DFT results

Pb2Cu(OH)2Cl3 (space group I4_1/acd) by r2SCAN+rVV10 => energy of formation -1.2 eV/atom